We ran DFT-PBEsol on AgAu4Ca2Sn3 [#115] and found that its average volume per atom is 22.8 Å³ per atom. We ran DFT-r2SCAN on La2NiO12Sr2W2 [#166] and found that its average volume per atom is 12.6 Å³ per atom.